Calculated properties

We ran r2SCAN+rVV10 on Fm-3m Au(110) on P4132 Mo3Al2C(110) and found that its work of separation is 3.64 J/m², its shortest distance across is 2.45 Å and its contact potential is 0.852 eV.
We ran r2SCAN+rVV10 on a film of AlSb(110) on GaP(110) and found that its work of separation is 0.886 J/m², its shortest distance across is 2.40 Å and its interface dipole is -0.134 eV.
When a film of SnSe(010) [Cmcm] on InSe(0001) [P-6m2] is calculated with r2SCAN+rVV10, the work of separation is 0.308 J/m², the shortest distance across is 3.39 Å and the interface dipole is -0.118 eV.
We ran r2SCAN+rVV10 on a film of MgSc₂S₄(110) on InP(110) and found that its work of separation is 0.676 J/m², its shortest distance across is 2.53 Å and its interface dipole is 0.0411 eV.
We ran r2SCAN+rVV10 on a film of BeO(10-10) on FeAs₂(010) and found that its work of separation is 0.351 J/m², its shortest distance across is 2.51 Å and its interface dipole is -0.0871 eV.
We ran r2SCAN+rVV10 on a film of TbPO₄(100) on cubic ZrO₂(111) and found that its work of separation is 1.49 J/m², its shortest distance across is 2.15 Å and its interface dipole is 0.378 eV.
We ran r2SCAN+rVV10 on a film of Pt(111) on tetragonal HfO₂(100), lattice match 4 (remark: this method failed a lab check: work of separation) and found that its work of separation is 1.46 J/m².
When a film of TiRu(100) on Cu₂CdSiS₄(010) is calculated with r2SCAN+rVV10 (remark: this method failed a lab check: work of separation), the work of separation is 1.82 J/m².
When a film of hexagonal CdS(10-10) on HfSiO₄(100) is calculated with r2SCAN+rVV10, the work of separation is 0.383 J/m², the shortest distance across is 2.42 Å and the interface dipole is 0.643 eV.
When a film of fcc Co(111) on HgCdTe₂(100) [zincblende (110)] is calculated with r2SCAN+rVV10 (remark: this method failed a lab check: work of separation), the work of separation is 1.57 J/m².
When P-6c2 BaTiSi3O9(0001) on F-43m GaAs(111)A, fit 2 is calculated with r2SCAN+rVV10, the work of separation is 1.28 J/m², the shortest distance across is 1.81 Å and the interface dipole is 0.299 eV.
We ran r2SCAN+rVV10 on Im-3m Mo(100) on P42/mnm ZnF2(100) (remark: this method failed a lab check: work of separation) and found that its work of separation is 1.95 J/m².